First-principles data

Crystal & Symmetry & Method & Remark & Enthalpy of mixing ΔH$_{mix}$ from the Fm$\bar{3}$m end members Ca$_{2}$NiPd and Ca$_{2}$NiRh [meV atom⁻¹] \\
\hline
Ca$_{6}$Ni$_{3}$Pd$_{2}$Rh & Immm, No. 71 & WC & doubtful: it includes the strain energy of another functional's geometry & 2.988 \\